Relaxed structures from a DFT study of SiH3CH3 adsorbed on Si-terminated C54-TiSi2(111) precovered with 10.3 Cl per nm²

They can include metastable forms and reference structures, such as a clean host or a free molecule. Learned potentials proposed many of the starting structures, and made any amorphous part.

A slab (CCl14H6Si49Ti24), relaxed in rev-vdW-DF2 with the first 30 atoms held:
94
Lattice="11.8869 0 0 -3.2621 11.4608 0 0 0 25" pbc="T T F"
Si 0.07 2.651 6
Si 6.014 2.651 6
Si 2.945 6.471 6
Si 8.889 6.471 6
Si -0.123 10.292 6
Si 5.82 10.292 6
Si 3.042 1.896 6.934
Si 8.986 1.896 6.934
Si -0.026 5.716 6.934
Si 5.917 5.716 6.934
Si 2.849 9.536 6.934
Si 8.792 9.536 6.934
Ti 5.072 0.384 7.256
Ti 11.016 0.384 7.256
Ti 2.004 4.204 7.256
Ti 7.947 4.204 7.256
Ti -1.065 8.024 7.256
Ti 4.879 8.024 7.256
Ti -0.968 3.448 8.19
Ti 4.975 3.448 8.19
Ti 1.907 7.269 8.19
Ti 7.85 7.269 8.19
Ti -1.162 11.089 8.19
Ti 4.782 11.089 8.19
Si 1.062 1.936 8.512
Si 7.005 1.936 8.512
Si 3.937 5.757 8.512
Si 9.88 5.757 8.512
Si 0.868 9.577 8.512
Si 6.812 9.577 8.512
Si 9.94 1.197 9.416
Si 0.929 5.04 9.424
Si 6.888 4.979 9.421
Si -2.127 8.843 9.431
Si 3.803 8.859 9.423
Si 3.977 1.202 9.458
Si 2.88 3.49 9.669
Si 8.898 3.459 9.73
Si -0.137 7.268 9.703
Si 5.754 7.291 9.65
Si 2.711 11.133 9.706
Si 8.637 11.084 9.66
Si -0.035 2.671 10.561
Si -0.25 10.331 10.573
Si 6.021 2.688 10.739
Si 8.93 6.532 10.722
Si 5.714 10.324 10.737
Si 2.91 6.558 10.754
Ti 4.867 4.999 11.034
Ti 7.701 8.738 10.959
Ti 1.781 8.868 11.019
Ti 8.026 1.214 11.083
Ti -1.022 4.957 11.114
Ti 1.99 1.151 11.208
Si 6.806 6.37 11.754
Ti 10.877 0.357 11.884
Si 3.936 2.806 11.862
Ti 1.801 4.143 11.936
Ti 4.786 8.02 11.911
Ti -1.125 8.058 11.916
Si -2.3 10.265 11.947
Ti 4.917 0.392 11.958
Ti 7.896 4.079 11.978
Si 0.882 6.569 12.008
Si 3.72 10.329 12.14
Si 10.061 2.705 12.222
Si 0.394 2.276 13.126
Si 0.501 9.609 13.166
Cl 6.857 8.047 13.34
Cl 2.953 0.315 13.508
Si 4.314 5.338 13.499
Si 10.308 5.491 13.551
Si 7.715 1.92 13.776
Cl 3.753 7.415 14.118
Si 4.841 11.059 14.052
Cl 8.216 5.141 14.202
Cl -1.842 7.633 14.213
Cl 7.014 10.996 14.172
Cl 5.589 1.527 14.258
Cl 2.389 4.568 14.291
Cl 0.618 1.817 15.181
Cl 1.034 9.344 15.166
Cl -0.677 4.919 15.336
Cl 5.353 4.854 15.259
Cl 8.512 2.408 15.658
Cl 4.35 10.382 15.948
H -2.022 9.87 16.028
H 8.731 10.886 16.949
H 3.013 0.617 17.04
C -2.307 10.194 17.04
H -2.643 9.309 17.599
Si -0.857 11.022 17.906
H 0.202 10.022 18.237
H 1.952 0.2 19.177

A slab (CCl14H6Si49Ti24), relaxed in rev-vdW-DF2 with the first 30 atoms held:
94
Lattice="11.8869 0 0 -3.2621 11.4608 0 0 0 25" pbc="T T F"
Si 0.07 2.651 6
Si 6.014 2.651 6
Si 2.945 6.471 6
Si 8.889 6.471 6
Si -0.123 10.292 6
Si 5.82 10.292 6
Si 3.042 1.896 6.934
Si 8.986 1.896 6.934
Si -0.026 5.716 6.934
Si 5.917 5.716 6.934
Si 2.849 9.536 6.934
Si 8.792 9.536 6.934
Ti 5.072 0.384 7.256
Ti 11.016 0.384 7.256
Ti 2.004 4.204 7.256
Ti 7.947 4.204 7.256
Ti -1.065 8.024 7.256
Ti 4.879 8.024 7.256
Ti -0.968 3.448 8.19
Ti 4.975 3.448 8.19
Ti 1.907 7.269 8.19
Ti 7.85 7.269 8.19
Ti -1.162 11.089 8.19
Ti 4.782 11.089 8.19
Si 1.062 1.936 8.512
Si 7.005 1.936 8.512
Si 3.937 5.757 8.512
Si 9.88 5.757 8.512
Si 0.868 9.577 8.512
Si 6.812 9.577 8.512
Si 9.939 1.197 9.416
Si 0.929 5.04 9.424
Si 6.887 4.979 9.421
Si -2.127 8.843 9.432
Si 3.804 8.858 9.423
Si 3.976 1.202 9.458
Si 2.879 3.49 9.668
Si 8.898 3.459 9.732
Si -0.136 7.268 9.704
Si 5.755 7.291 9.65
Si 2.711 11.133 9.706
Si 8.636 11.084 9.66
Si -0.036 2.671 10.56
Si -0.25 10.331 10.572
Si 6.022 2.687 10.74
Si 8.93 6.532 10.722
Si 5.714 10.323 10.736
Si 2.909 6.557 10.754
Ti 4.867 4.999 11.034
Ti 7.7 8.738 10.959
Ti 1.782 8.868 11.018
Ti 8.026 1.212 11.082
Ti -1.021 4.958 11.116
Ti 1.99 1.151 11.208
Si 6.806 6.37 11.754
Ti 10.876 0.358 11.884
Si 3.936 2.806 11.861
Ti 1.801 4.144 11.935
Ti 4.785 8.018 11.91
Ti -1.125 8.058 11.916
Si -2.301 10.265 11.945
Ti 4.916 0.392 11.957
Ti 7.894 4.078 11.981
Si 0.884 6.57 12.011
Si 3.721 10.328 12.14
Si 10.059 2.707 12.223
Si 0.393 2.278 13.124
Si 0.504 9.608 13.164
Cl 6.856 8.049 13.338
Cl 2.952 0.312 13.509
Si 4.317 5.336 13.5
Si 10.309 5.5 13.553
Si 7.713 1.937 13.777
Si 4.839 11.073 14.046
Cl 3.756 7.413 14.119
Cl 8.22 5.148 14.204
Cl -1.844 7.644 14.215
Cl 7.012 11 14.173
Cl 5.586 1.53 14.254
Cl 2.394 4.562 14.291
Cl 0.61 1.824 15.18
Cl 1.046 9.337 15.16
Cl -0.671 4.932 15.337
Cl 5.358 4.854 15.259
Cl 8.507 2.414 15.662
Cl 4.341 10.401 15.942
H -1.847 9.823 16.177
H 3.172 0.729 16.842
H -2.97 10.948 16.982
C -2.109 10.283 17.141
H -2.417 9.48 17.826
Si -0.646 11.232 17.846
H 0.446 10.295 18.248
H 2.197 0.547 19.051

A slab (CCl14H6Si49Ti24), relaxed in rev-vdW-DF2 with the first 30 atoms held:
94
Lattice="11.8869 0 0 -3.2621 11.4608 0 0 0 25" pbc="T T F"
Si 0.07 2.651 6
Si 6.014 2.651 6
Si 2.945 6.471 6
Si 8.889 6.471 6
Si -0.123 10.292 6
Si 5.82 10.292 6
Si 3.042 1.896 6.934
Si 8.986 1.896 6.934
Si -0.026 5.716 6.934
Si 5.917 5.716 6.934
Si 2.849 9.536 6.934
Si 8.792 9.536 6.934
Ti 5.072 0.384 7.256
Ti 11.016 0.384 7.256
Ti 2.004 4.204 7.256
Ti 7.947 4.204 7.256
Ti -1.065 8.024 7.256
Ti 4.879 8.024 7.256
Ti -0.968 3.448 8.19
Ti 4.975 3.448 8.19
Ti 1.907 7.269 8.19
Ti 7.85 7.269 8.19
Ti -1.162 11.089 8.19
Ti 4.782 11.089 8.19
Si 1.062 1.936 8.512
Si 7.005 1.936 8.512
Si 3.937 5.757 8.512
Si 9.88 5.757 8.512
Si 0.868 9.577 8.512
Si 6.812 9.577 8.512
Si 9.945 1.19 9.422
Si 0.934 5.015 9.427
Si 6.892 4.983 9.427
Si -2.126 8.839 9.433
Si 3.795 8.878 9.424
Si 3.967 1.209 9.457
Si 8.902 3.445 9.726
Si 2.912 3.485 9.686
Si -0.15 7.252 9.671
Si 5.755 7.301 9.669
Si 2.699 11.139 9.687
Si 8.627 11.086 9.708
Si -0.018 2.656 10.566
Si -0.264 10.319 10.564
Si 8.921 6.5 10.718
Si 5.749 10.337 10.656
Si 6.006 2.678 10.751
Si 2.964 6.592 10.787
Ti 4.868 4.984 11.034
Ti 7.723 8.727 10.958
Ti 1.763 8.864 11.011
Ti 8.01 1.188 11.077
Ti -1.027 4.928 11.123
Ti 2.019 1.142 11.23
Si 6.791 6.368 11.774
Ti 4.89 0.387 11.943
Si 3.943 2.807 11.928
Ti 1.835 4.153 11.921
Si 0.871 6.553 11.925
Ti -1.113 8.044 11.882
Ti 4.856 8.127 11.94
Ti 10.878 0.277 12.009
Ti 7.917 4.096 11.952
Si 3.67 10.329 12.036
Si -2.308 10.194 12.109
Si 10.072 2.678 12.225
Si 0.412 2.326 13.144
Si 0.483 9.587 13.162
Cl 6.97 7.974 13.347
Si 5.589 10.786 13.346
Cl 2.979 0.308 13.517
Si 4.267 5.351 13.476
Si 7.828 1.658 13.58
Si 10.265 5.423 13.575
Cl 8.644 10.629 14.103
Cl 2.228 4.843 14.234
Cl 8.149 5.022 14.23
Cl 3.946 7.428 14.183
Cl -1.837 7.554 14.18
Cl 5.793 1.223 14.269
Cl 1.123 9.311 15.131
Cl 0.742 2.045 15.212
Cl 5.202 4.564 15.181
Cl 8.721 2.112 15.398
Cl -0.785 4.879 15.4
Cl 5.407 10.266 15.392
H 3.492 0.924 16.547
H -1.439 9.807 16.732
H -2.53 11.143 17.174
C -1.658 10.56 17.503
Si 3.087 0.214 17.798
H 0.996 10.881 18.277
H -1.931 10.03 18.427
H 2.766 1.247 18.828

A slab (Cl14Si48Ti24), relaxed in rev-vdW-DF2 with the first 30 atoms held:
86
Lattice="11.8869 0 0 -3.2621 11.4608 0 0 0 25" pbc="T T F"
Si 0.07 2.651 6
Si 6.014 2.651 6
Si 2.945 6.471 6
Si 8.889 6.471 6
Si -0.123 10.292 6
Si 5.82 10.292 6
Si 3.042 1.896 6.934
Si 8.986 1.896 6.934
Si -0.026 5.716 6.934
Si 5.917 5.716 6.934
Si 2.849 9.536 6.934
Si 8.792 9.536 6.934
Ti 5.072 0.384 7.256
Ti 11.016 0.384 7.256
Ti 2.004 4.204 7.256
Ti 7.947 4.204 7.256
Ti -1.065 8.024 7.256
Ti 4.879 8.024 7.256
Ti -0.968 3.448 8.19
Ti 4.975 3.448 8.19
Ti 1.907 7.269 8.19
Ti 7.85 7.269 8.19
Ti -1.162 11.089 8.19
Ti 4.782 11.089 8.19
Si 1.062 1.936 8.512
Si 7.005 1.936 8.512
Si 3.937 5.757 8.512
Si 9.88 5.757 8.512
Si 0.868 9.577 8.512
Si 6.812 9.577 8.512
Si 9.94 1.197 9.416
Si 0.928 5.04 9.424
Si 6.889 4.979 9.421
Si -2.127 8.843 9.431
Si 3.803 8.858 9.423
Si 3.977 1.202 9.457
Si 2.877 3.491 9.667
Si 8.899 3.458 9.732
Si -0.137 7.268 9.704
Si 5.754 7.291 9.65
Si 2.711 11.132 9.704
Si 8.636 11.084 9.659
Si -0.037 2.671 10.564
Si -0.248 10.331 10.572
Si 6.026 2.689 10.74
Si 8.93 6.534 10.722
Si 5.713 10.322 10.734
Si 2.908 6.557 10.753
Ti 4.867 5.001 11.034
Ti 7.7 8.738 10.959
Ti 1.781 8.868 11.021
Ti 8.028 1.212 11.082
Ti -1.023 4.959 11.113
Ti 1.99 1.151 11.205
Si 6.806 6.37 11.754
Ti 10.875 0.356 11.884
Si 3.937 2.807 11.855
Ti 1.798 4.139 11.938
Ti 4.784 8.018 11.909
Ti -1.124 8.058 11.918
Si -2.301 10.265 11.943
Ti 4.918 0.393 11.953
Ti 7.9 4.08 11.981
Si 0.883 6.566 12.01
Si 3.72 10.328 12.137
Si 10.067 2.708 12.23
Si 0.401 2.263 13.134
Si 0.504 9.61 13.171
Cl 6.853 8.049 13.337
Cl 2.955 0.318 13.495
Si 4.314 5.34 13.498
Si 10.305 5.5 13.551
Si 7.717 1.943 13.774
Si 4.839 11.079 14.038
Cl 3.746 7.417 14.117
Cl 5.587 1.538 14.246
Cl 8.216 5.153 14.204
Cl -1.835 7.641 14.22
Cl 7.01 10.999 14.172
Cl 2.395 4.559 14.291
Cl 0.626 1.785 15.187
Cl 1.016 9.362 15.178
Cl -0.675 4.912 15.328
Cl 5.357 4.865 15.259
Cl 8.504 2.416 15.663
Cl 4.333 10.403 15.931
